Simulation summary

Compound	Space group	Method	Remark	ΔH_f [eV/atom]
Sc2HfRu3Si3	Amm2, #38	AM05	-	-0.97
OsGe	P213, #198	r2SCAN	-	0.12
RbKTe	P4/nmm, #129	PBEsol	-	-0.98
Sn3PbS8	P422, #89	SOGGA	doubtful: it includes the strain energy of another functional's geometry	-0.27